Computed values

Gd2 O5 Ti1 [Pnma, no. 62] by DFT (r2SCAN) -> pressure coefficient of the highest-frequency mode 4.1 cm-1/GPa, Gruneisen parameter of the highest phonon mode 0.67, minimum mode Grüneisen parameter for frequencies at or above 50 cm-1 -1.3, volumetric elastic modulus 141 GPa